First-principles data

r2SCAN predicts that ordered Hg0.5Mg0.5Se0.25Te0.75 in P3m1, no. 156 (remark: doubtful: the gap is so narrow that the bands may be crossed or inverted) has a theoretical minimum direct energy gap of 0.137 eV.
MACE-MPA-0 (machine-learned potential) gives MnFe4Co2Pt in I4/mmm a volume of 12.4 Å³ per atom.
PET-MAD-S 1.6 (machine-learned potential) predicts that ordered In0.5Al1.5AsBi in P3m1, no. 156 has a lowest optical phonon frequency at Γ (imaginary shown as negative) of 28.94 cm⁻¹.
r2SCAN gives Fe4Co4SiGe3 in Cm (remark: doubtful: this method may have relaxed the cell to another structure than the given one) a magnetic moment per atom of 1.19 Bohr magnetons per atom.
WC predicts that HfSiC2 in R3m, no. 160 ([0001] axis strained uniaxially by +1.5%) has a theoretical energy band gap of 0.66 eV.
LDA predicts that BaPdNiAl5 intermetallic in Imm2, no. 44 (remark: doubtful: it includes the strain energy of another functional's geometry) has a ΔEf of -0.57 eV/atom.
AM05 gives ZrNi3Ge2Si2 in Pm a DOS near EF (about ±0.2 eV) of 0.394 states/eV per atom.
r2SCAN predicts that PdNi3GeSi3 in R3, no. 146 has a DOS near EF (about ±0.2 eV) of 0.339 states/eV per atom.
PET-OMat-S (machine-learned potential) gives Sc3TlC in Pm-3m a volume of 18.9 Å³ per atom.
PBEsol gives CrFe3Te4 (chromium iron telluride) in P-43m, no. 215 (ε_biax = -2% in the (001) plane) a DOS near EF (about ±0.2 eV) of 1.309 states/eV per atom, a degree of spin polarisation around EF of -43.14 %, a maximum site-projected spin moment of 2.108 μ_B, a magnetocrystalline anisotropy per atom (positive favours an easy axis over an easy plane) of 0.032 meV per atom, a Ku of 0.232 MJ/m³ and an orbital magnetic moment of the most magnetic element of 0.126 μ_B.
r2SCAN gives Li2MgSiS4 in I-4, no. 82 (ε_biax = +1% in the (001) plane) a volume of 20.3 Å³ per atom.
SevenNet-0 (machine-learned potential) predicts that Mg2HgMnTe4 (magnesium mercury manganese telluride) in P3m1, no. 156 (remark: not the ground state) has a volume of 34.5 Å³ per atom.